DFT results

MnPd8Te2 (space group C2/m, No. 12) was studied in r2SCAN meta-GGA, where its ħω_p equals 3.22 eV, its vF,rms equals 4.20 ×10⁵ m/s, its ρ0λ product equals 21.9 ×10⁻¹⁶ Ω m², its ħω_p,min equals 2.51 eV, its maximum Drude plasma frequency equals 3.72 eV and its ρ × λ (best axis) equals 17.9 ×10⁻¹⁶ Ω m².
Within r2SCAN meta-GGA, Ca3Ni2P3 (space group Cmcm) is found to have a ħω_p of 2.25 eV, a vF,rms of 3.50 ×10⁵ m/s, a ρ0λ product of 37.0 ×10⁻¹⁶ Ω m², a ħω_p,min of 1.02 eV, a maximum Drude plasma frequency of 3.52 eV and a ρ × λ (best axis) of 16.9 ×10⁻¹⁶ Ω m².
Within r2SCAN meta-GGA, TaNb4B6 (space group Cmmm) is found to have a ħω_p of 5.09 eV, a vF,rms of 6.36 ×10⁵ m/s, a ρ0λ product of 12.6 ×10⁻¹⁶ Ω m², a ħω_p,min of 4.86 eV, a maximum Drude plasma frequency of 5.31 eV and a ρ × λ (best axis) of 11.7 ×10⁻¹⁶ Ω m².
LaY2Te3 (space group Immm) was studied in r2SCAN+rVV10, where its ħω_p equals 4.53 eV, its vF,rms equals 6.28 ×10⁵ m/s, its ρ0λ product equals 16.0 ×10⁻¹⁶ Ω m², its ħω_p,min equals 3.72 eV, its maximum Drude plasma frequency equals 5.17 eV and its ρ × λ (best axis) equals 12.5 ×10⁻¹⁶ Ω m².